Computed values

| Crystal | Case | Method | Remark | Result |
|---|---|---|---|---|
| amorphous Si₃N₄ surface with 4.3 NH₂ nm⁻² and 4.3 NH nm⁻² | reaction NH2* + EtSH → SEt* + NH3 (EtSH = ethanethiol), 1.16 nm² cell | rev-vdW-DF2//r2SCAN+rVV10 | not checked against measurements; its edge-sharing tetrahedra may be unusually reactive; one patch of a glass that a learned potential made; the slab has a lower form | reaction energy from the separated reactants to the adsorbed products -0.70 eV; ΔE_rxn (separated reactants → separated products) -0.21 eV; energy required to desorb the gaseous product 0.49 eV |
| Al(C₂H₅)₃Cl* → Al(C₂H₅)₃* + Cl* on Al/Sc-terminated Al₃Sc(111) | - | r2SCAN+rVV10//rev-vdW-DF2 | this method puts whole depositions too far uphill | ΔE_rxn (species adsorbed separately) -0.50 eV |
| ligand-dissociation step Mo(CH₃C(O)CHC(CH₂)O)* ⟶ Mo* + CH₃C(O)CHC(CH₂)O* at the Mo(321) surface | - | RPBE//rev-vdW-DF2 | this method puts whole depositions too far uphill | ΔE_rxn (species adsorbed separately) -0.13 eV |
| clean TiN(100) surface | reaction [CH3O]* + HfCl4 → Cl* + [CH3O]HfCl3 at a full inhibitor layer of trimethoxy(propyl)silane (bound by Si(nPr)(OMe)3 → SiC5H13O2* + CH3O*; 1.7 per nm²), 1.78 nm² cell | r2SCAN+rVV10 | not checked against measurements | ΔE_rxn (separated reactants → separated products) -0.50 eV |
| Si(111) with every top Si atom bearing a single H | etch step (*Si)Ge(OH)3 → *Si(OH) + Ge(OH)2(g) (Ge(OH)2 leaving), 1.15 nm² cell | ωB97M-V//r2SCAN+rVV10 | not checked against measurements | reaction energy excluding product desorption -0.08 eV |
| a-HfO₂ slab with 6.7 surface OH per nm² | reaction Hf(NMe2)4 → HfC8H24N4(H)* (in which the surface's O-H bond parts, with what it took from the surface in brackets; Hf(NMe2)4 = tetrakis(dimethylamido)hafnium) at a full inhibitor layer of aniline (bound by aniline + OH* → C6H6N* + H2O; 4.2 per nm²), 1.19 nm² cell | r2SCAN+rVV10 | not checked against measurements; a product has no bond to the surface, and might desorb; one patch of a glass that a learned potential made | reaction energy from the separated reactants to the adsorbed products -0.56 eV |
| monoclinic ZrO₂(-111), hydroxylated (4.5 bridging OH per nm²) | reaction C3H9Si* + H2O → C3H10OSi + H* at a full inhibitor layer of (dimethylamino)trimethylsilane (bound by SiMe3(NMe2) + H* → SiC3H9* + C2H7N; 3.0 per nm²), 1.33 nm² cell | ωB97M-V//r2SCAN+rVV10 | r2SCAN+rVV10 missed its lab check on layers' densities and losses | reaction energy from the separated reactants to the adsorbed products -0.24 eV; ΔE_rxn (separated reactants → separated products) 0.83 eV; energy required to desorb the gaseous product 1.07 eV |
| TiI₄(ads) + AlH₃(ads) → AlH₃I(ads) + TiI₃(ads) on Al-terminated γ-TiAl(110) | - | RPBE//rev-vdW-DF2 | this method puts whole depositions too far uphill; may include the slab's own magnetism; an adsorbed state has a lower form, perhaps behind a barrier; a bond is so stretched that an adsorbate may be little more than its pieces | ΔE_rxn (species adsorbed separately) -1.60 eV |
| chlorine transfer from adsorbed HfCl₂ to the Si-terminated HfSi(210) surface (b < c < a setting) to form adsorbed HfCl | - | optB88-vdW//rev-vdW-DF2 | this method puts whole depositions too far uphill | ΔE_rxn (species adsorbed separately) 1.03 eV |
| MgSiO₃ (amorphous) | reaction Mg-O + H2O → Mg-OH + H-O of one molecule with one Mg-O bond, at one 1.91 Å bond picked for a low transition state, with the attacked Mg bonded to 5 O, and the leaving O to 1 Si and 2 Mg at angles of 88° and 170° to the bond | r2SCAN+rVV10 | this method missed its lab check on reaction energies; a learned potential made the glass; other bonds change too; the search is unsure in glasses with a metal; the attacked bond doesn't fully break | ΔE_rxn (vs. free molecule + empty glass, negative = favourable) -0.95 eV |
| bare AlN(10-10) | etch step HBr(g) → Br (on 1 Al) + H (on 1 N) (HBr splitting its H-Br bond, starting over Al and N), 0.93 nm² cell | HSE06-D3(BJ)//r2SCAN+rVV10 | not checked against measurements | product energy relative to the separated reactants -3.65 eV |
| the reaction Al(CH3CH(CH2)CH3)2(CH3O)* → Al(CH3CH(CH2)CH3)2* + CH3O* on Al-terminated Al3Ta(110) | - | r2SCAN+rVV10//rev-vdW-DF2 | this method puts whole depositions too far uphill; a bond is so stretched that an adsorbate may be little more than its pieces | ΔE_rxn (species adsorbed separately) 0.71 eV |
| SiClF₂* dissociation to SiClF* + F* on Ni-terminated δ-Ni₂Si(100) (cell axes ordered b < a < c) | - | optB88-vdW//rev-vdW-DF2 | not checked against measurements | ΔE_rxn (species adsorbed separately) 0.81 eV |
| the reaction CF3CO* → CF2CO* + F* on Ru(0001) | - | RPBE//rev-vdW-DF2 | not checked against measurements | ΔE_rxn (species adsorbed separately) -0.25 eV |
| the reaction CH2CCC* → CH2C* + C2* on Co/Si-terminated CoSi(100) | - | optB88-vdW//rev-vdW-DF2 | not checked against measurements | ΔE_rxn (species adsorbed separately) 0.63 eV |
| W(CH₂)* dissociation to W* + CH₂* over the Si-terminated tetragonal WSi₂(112) slab | - | r2SCAN+rVV10//rev-vdW-DF2 | this method puts whole depositions too far uphill; the surface itself rearranges | ΔE_rxn (species adsorbed separately) 0.47 eV |
| step in which adsorbed CCHCHO and adsorbed O react to give adsorbed CCHCO and adsorbed OH on Cu(111) | - | RPBE//rev-vdW-DF2 | not checked against measurements | ΔE_rxn (species adsorbed separately) 0.06 eV |
| MgAl₂O₄ (amorphous) | reaction Mg-O + H2O → Mg-OH + H-O of one molecule with one Mg-O bond, at one 1.97 Å bond picked for a low transition state, with the attacked Mg bonded to 5 O, and the leaving O to 1 Al and 2 Mg at angles of 94° and 137° to the bond | r2SCAN on r2SCAN+rVV10 geometries | the same calculation in r2SCAN+rVV10 missed its lab check on reaction energies; a learned potential made the glass; other bonds change too; the search is unsure in glasses with a metal; the molecule falls apart with no barrier; the attacked bond doesn't fully break | ΔE_rxn (vs. free molecule + empty glass, negative = favourable) -0.39 eV |
| borosilicate glass (BSG) with 4 B atoms per 15 Si atoms (Si₃₀B₈O₇₂ cell) | reaction B-O + NH3 → B-NH2 + H-O of one molecule with one B-O bond, at one 1.36 Å bond picked for a low transition state, with the attacked B bonded to 3 O, and the leaving O to 1 B and 1 Si at an angle of 141° to the bond | r2SCAN+rVV10 | this method missed its lab check on reaction energies; the glass is a bond-switching model | ΔE_rxn (vs. free molecule + empty glass, negative = favourable) -0.34 eV |
| the reaction SiI2OC(CH3)(CHC(CH3)(O))* → SiIOC(CH3)(CHC(CH3)(O))* + I* on Si-terminated NiSi2(111) | - | optB88-vdW//rev-vdW-DF2 | not checked against measurements | ΔE_rxn (species adsorbed separately) -0.22 eV |
| the reaction cyclo[C(CF3)CHC(CF3)OSiHO]* → cyclo[C(CF3)CHC(CF3)OSiO]* + H* on Ir(211) | - | RPBE//rev-vdW-DF2 | not checked against measurements | ΔE_rxn (species adsorbed separately) -0.60 eV |
| decomposition of adsorbed Ni(PF₃)₃ to adsorbed Ni(PF₃)₂ and adsorbed PF₃ on Al/Ni-terminated NiAl(110) | - | rev-vdW-DF2 | this method puts whole depositions too far uphill | ΔE_rxn (species adsorbed separately) -0.34 eV |
| reaction Ru(C6H6)(chd)* → Ru(C6H6)* + chd* on Ru/Si-terminated CsCl-type RuSi(110) | chd: 1,3-cyclohexadiene | optB88-vdW//rev-vdW-DF2 | this method puts whole depositions too far uphill | ΔE_rxn (species adsorbed separately) -1.95 eV |
| reaction cyclo[CH(SiCl)CHCHCHCH]* → (Cp)* + SiCl* on Si/Ti-terminated C54-TiSi2(131) (axes a < b < c) | - | RPBE//rev-vdW-DF2 | not checked against measurements | ΔE_rxn (species adsorbed separately) -1.38 eV |
| methyl-terminated amorphous SiO₂ with residual OH (2.8 Si-CH₃ and 1.4 OH per nm²), a model of SiOCH | reaction O-H* + TiBr4 → O-TiBr3* + HBr, 1.45 nm² cell | optB88-vdW//r2SCAN+rVV10 | not checked against measurements; one patch of a glass that a learned potential made; the slab may have a lower form | reaction energy from the separated reactants to the adsorbed products -0.70 eV; ΔE_rxn (separated reactants → separated products) -0.30 eV; annealed-surface reaction energy, separated reactants to separated products -0.43 eV; energy required to desorb the gaseous product 0.40 eV |
| InP(110) clean surface | reaction N (adatom) + P (top layer) → N (top layer) + P (adatom) (an adatom's exchange into the top layer), 1.47 nm² cell | rev-vdW-DF2//r2SCAN+rVV10 | not checked against measurements | ΔrE 0.38 eV |
| a-Al₂O₃ slab with 7.2 surface OH per nm² | reaction O-[C3H9Si]* + AlMe2(OiPr) → O-AlMe(OiPr)* + [C3H9Si]Me (AlMe2(OiPr) = isopropoxodimethylaluminium) at a full inhibitor layer of (dimethylamino)trimethylsilane (bound by SiMe3(NMe2) + H* → SiC3H9* + C2H7N; 2.7 per nm²), less one molecule per cell,, 1.11 nm² cell | r2SCAN+rVV10 | not checked against measurements; one patch of a glass that a learned potential made; the slab has a lower form | reaction energy from the separated reactants to the adsorbed products -1.09 eV; ΔE_rxn (separated reactants → separated products) -0.58 eV |
| disordered RuO₂ layer on Ru(0001), with 3.8 OH per nm² (a model of ruthenium's native oxide) | reaction HfCl4 → HfCl3* + Cl* at a full inhibitor layer of aniline (bound by aniline + OH* → C6H6N* + H2O; 3.8 per nm²), 1.57 nm² cell | r2SCAN+rVV10 | not checked against measurements; its electronic state is in doubt; one patch of a glass that a learned potential made; other bonds change too | reaction energy from the separated reactants to the adsorbed products -0.80 eV |
| amorphous SiCN:H dielectric whose H atomic fraction is 21% (represented by Si₄₆N₃₂C₂₆H₂₈) | reaction Si-H + H2O → Si-OH + H2 of one molecule with one Si-H bond, at one 1.48 Å bond picked as typical, with the attacked Si bonded to 1 H, 1 N and 2 C, and the leaving H to 1 Si | r2SCAN+rVV10 | this method missed its lab check on reaction energies; the glass is a bond-switching model; this glass's gap and easiest reactions may be those of defects | ΔEr (free gas + empty glass → reacted glass + free gaseous byproduct, < 0 if favorable) -0.88 eV |
| the reaction C2H2* → 2 CH* on Mo/N-terminated β-Mo2N(001) | - | RPBE//rev-vdW-DF2 | not checked against measurements | ΔE_rxn (species adsorbed separately) -1.07 eV |
| step SiF* + H* → HF* + Si* on the (111) facet of Rh | - | r2SCAN+rVV10//rev-vdW-DF2 | not checked against measurements; the slab's lower magnetic state isn't used | ΔE_rxn (species adsorbed separately) 2.21 eV |
| the reaction Ta(N(CH3)2)3(NH2)* + H* → Ta(N(CH3)2)2(NH2)* + HN(CH3)2* on N-terminated ε-TaN(10-11) | - | optB88-vdW//rev-vdW-DF2 | this method puts whole depositions too far uphill | ΔE_rxn (species adsorbed separately) 0.38 eV |